DFT results

Compound  Theory  Result
Ca₃Ti₂O₇ (100) on Gd₃NbO₇ (010)  r2SCAN+rVV10  work of separation 1.03 J/m2; smallest cross-interface atomic separation 2.20 Å; dipole-induced potential shift at the interface -1.64 eV
P63/mmc MoS2(0001) on R-3 CaSnO3(0001)  r2SCAN+rVV10 with HSE06 band edges  valence-band offset (MoS₂ minus CaSnO₃) 0.278 eV; conduction-band offset (MoS₂ minus CaSnO₃) -3.08 eV